{"formula": "Sc4TeS2", "sg": "Cmcm", "xc": "DFT-r2SCAN", "net spin moment [μ_B/atom]": 0.00}
{"formula": "TaNb4Ga3", "sg": "I4/mcm", "xc": "DFT-r2SCAN", "net spin moment [μ_B/atom]": 0.00}